{"compound": "monoclinic Li3EuBi2S6", "space_group": "C2/m, No. 12", "method": "DFT-PBEsol", "longitudinal speed of sound in a polycrystal [km/s]": 3.824, "transverse speed of sound in a polycrystal [km/s]": 2.137, "elastic Debye temperature [K]": 258.2}
{"compound": "Cd2MgZn3Te6", "space_group": "P1", "method": "DFT-PBEsol", "longitudinal speed of sound in a polycrystal [km/s]": 3.525, "transverse speed of sound in a polycrystal [km/s]": 1.795, "elastic Debye temperature [K]": 191.1}
{"compound": "cubic MgHfZn2", "space_group": "Fm-3m, No. 225", "method": "MACE-MPA-0 (machine-learned potential)", "longitudinal speed of sound in a polycrystal [km/s]": 4.336, "transverse speed of sound in a polycrystal [km/s]": 2.535, "elastic Debye temperature [K]": 324.5}
{"compound": "cubic HfFeIrGa", "space_group": "F-43m, No. 216", "method": "MACE-MPA-0 (machine-learned potential)", "longitudinal speed of sound in a polycrystal [km/s]": 4.571, "transverse speed of sound in a polycrystal [km/s]": 2.384, "elastic Debye temperature [K]": 322.4}
{"compound": "ZrTiNbN3", "space_group": "Imm2", "method": "DFT-PBEsol", "longitudinal speed of sound in a polycrystal [km/s]": 8.411, "transverse speed of sound in a polycrystal [km/s]": 4.744, "elastic Debye temperature [K]": 716.1}
{"compound": "cubic Sc4O", "space_group": "Pm-3m, No. 221", "method": "MACE-MPA-0 (machine-learned potential)", "longitudinal speed of sound in a polycrystal [km/s]": 6.273, "transverse speed of sound in a polycrystal [km/s]": 3.628, "elastic Debye temperature [K]": 449.1}
{"compound": "monoclinic Cs4Bi3SbN4", "space_group": "Cm, No. 8", "method": "DFT-PBEsol", "remark": "doubtful: the cell isn't fully relaxed", "longitudinal speed of sound in a polycrystal [km/s]": 1.883, "transverse speed of sound in a polycrystal [km/s]": 1.030, "elastic Debye temperature [K]": 103.5}
{"compound": "RhNiAg4", "space_group": "Pmmm", "method": "DFT-PBEsol", "longitudinal speed of sound in a polycrystal [km/s]": 4.442, "transverse speed of sound in a polycrystal [km/s]": 2.075, "elastic Debye temperature [K]": 281.6}
{"compound": "NbVMo2", "space_group": "Fm-3m", "method": "MACE-MPA-0 (machine-learned potential)", "longitudinal speed of sound in a polycrystal [km/s]": 6.195, "transverse speed of sound in a polycrystal [km/s]": 2.745, "elastic Debye temperature [K]": 367.2}
{"compound": "monoclinic YSc5Se3S3", "space_group": "Cm, No. 8", "method": "DFT-PBEsol", "longitudinal speed of sound in a polycrystal [km/s]": 6.149, "transverse speed of sound in a polycrystal [km/s]": 3.570, "elastic Debye temperature [K]": 442.3}
{"compound": "Ga2AlP2As", "space_group": "Cm", "method": "DFT-r2SCAN", "longitudinal speed of sound in a polycrystal [km/s]": 6.223, "transverse speed of sound in a polycrystal [km/s]": 3.631, "elastic Debye temperature [K]": 433.7}
{"compound": "tetragonal Ta2Ru6AlZn3", "space_group": "I4mm, No. 107", "method": "DFT-PBEsol", "longitudinal speed of sound in a polycrystal [km/s]": 5.593, "transverse speed of sound in a polycrystal [km/s]": 2.952, "elastic Debye temperature [K]": 407.8}